DFT results

According to GGA-PBEsol, TaSbS5 (Amm2) has a density of 4.161 g/cm3, a mean nearest-neighbour distance of 2.446 Å, a cell length a of 4.578 Å, a b of 4.988 Å, a unit cell dimension c of 16.19 Å and a Sb-site bond length averaged over the 6 nearest neighbours of 2.606 Å. According to GGA-PBEsol, zirconium niobium silicide (ZrNbSi2) (P21/m) has a density of 6.174 g/cm3, a mean nearest-neighbour distance of 2.540 Å, a cell length a of 5.154 Å, a b of 3.744 Å, a unit cell dimension c of 6.701 Å and a lattice angle β of the conventional cell of 91.35 degrees. According to GGA-PBEsol, barium bismuth iridium oxide (Ba2BiIrO6) (Fm-3m) has a density of 8.457 g/cm3, a mean nearest-neighbour distance of 2.199 Å, a cell length a of 8.463 Å and a Bi-site bond length averaged over the 6 nearest neighbours of 2.271 Å. Experiment gives Ba2BiIrO6 (Fm-3m) a = 8.518 Å (cubic rock-salt-ordered double perovskite, 500 K). At the GGA-PBEsol level, CuPdAgIn (F-43m) shows a density of 10.40 g/cm3, a mean nearest-neighbour distance of 2.730 Å, a cell length a of 6.306 Å and a Cu-site bond length averaged over the 8 nearest neighbours of 2.730 Å. At the GGA-PBEsol level, palladium nickel silicide (PdNi3Si4) (Pm) shows a density of 6.546 g/cm3, a mean nearest-neighbour distance of 2.297 Å, a cell length a of 5.241 Å, a b of 3.359 Å, a unit cell dimension c of 5.689 Å and a lattice angle β of the conventional cell of 90.28 degrees. At the PBE+D3(BJ) level, zinc-blende CuI shows a density of 5.852 g/cm3, a mean nearest-neighbour distance of 2.599 Å, a cell length a of 6.002 Å and a minimum Cu–neighbor distance d_min of 2.599 Å. As measured, CuI (F-43m) has a density of 5.71 g/cm³ (marshite, X-ray density) and a = 6.052 Å (sphalerite, 300 K). According to GGA-PBEsol, CaTlAlN2 (Cm) has a density of 6.904 g/cm3, a mean nearest-neighbour distance of 2.178 Å, a cell length a of 5.681 Å, a b of 3.274 Å, a unit cell dimension c of 7.963 Å and a lattice angle β of the conventional cell of 103.5 degrees. At the GGA-PBEsol level, ordered Ge0.25Si0.75 (P-4m2) shows a density of 3.155 g/cm3, a mean nearest-neighbour distance of 2.368 Å, a cell length a of 3.880 Å, a unit cell dimension c of 5.485 Å and a Ge-site bond length averaged over the 4 nearest neighbours of 2.392 Å. According to GGA-PBE, mercury bismuth iodide (Hg2BiI) (R3m) has a density of 7.161 g/cm3, a mean nearest-neighbour distance of 2.953 Å, a cell length a of 5.015 Å, a unit cell dimension c of 23.54 Å and an I-site bond length averaged over the 4 nearest neighbours of 3.298 Å. According to GGA-PBEsol, manganese cobalt germanide (MnCo2Ge) (Fm-3m) has a density of 8.953 g/cm3, a mean nearest-neighbour distance of 2.454 Å, a cell length a of 5.668 Å and a Ge-site bond length averaged over the 8 nearest neighbours of 2.454 Å. Experimentally, it has a = 5.75 Å (L2_1). According to PBE+D3(BJ), barium silicide (Ba3Si) (P63/mcm) has a density of 3.433 g/cm3, a mean nearest-neighbour distance of 3.213 Å, a cell length a of 8.078 Å, a unit cell dimension c of 7.534 Å and a Si-site bond length averaged over the 6 nearest neighbours of 3.213 Å. According to GGA-PBEsol, potassium lanthanum niobium oxide (KLaNb2O6) (P4/mmm) has a density of 5.918 g/cm3, a mean nearest-neighbour distance of 2.159 Å, a cell length a of 4.024 Å, a unit cell dimension c of 7.968 Å and a Nb-site bond length averaged over the 6 nearest neighbours of 2.010 Å.